According to DFT (r2SCAN), PdPtB [P2/m] has a Vzz at the Pd nucleus of -5.78 ×10²¹ V/m², a Vzz at the Pt nucleus of -15.5 ×10²¹ V/m² and an asymmetry parameter of the electric field gradient at Pt of 0.63.
According to DFT (r2SCAN), Ti2Pd8Au [C2/m] has a Vzz at the Au nucleus of -6.42 ×10²¹ V/m² and an asymmetry parameter of the electric field gradient at Au of 0.69.